Simulation summary

ilmenite-type NaNbO3, temperature: 300, carriers: holes, doping: 19; r²SCAN; p-type power factor anisotropy at 300 K (AMSET, best-axis peak over worst-axis value at the same doping) 5.1; p-type zT_max at 300 K for an assumed κ_lat 0.73; DP constant for holes 1.8 eV; high-frequency dielectric constant ε∞ used in the AMSET calculation 3.7; static dielectric constant εs (AMSET input) 14.1; effective POP energy 64 meV
ordered Cd0.25Zn0.75S [P-43m], temperature: 300, carriers: holes, doping: 19; r²SCAN; p-type power factor anisotropy at 300 K (AMSET, best-axis peak over worst-axis value at the same doping) 1.0; p-type zT_max at 300 K for an assumed κ_lat 0.51; DP constant for holes 1.9 eV; high-frequency dielectric constant ε∞ used in the AMSET calculation 5.5; static dielectric constant εs (AMSET input) 8.8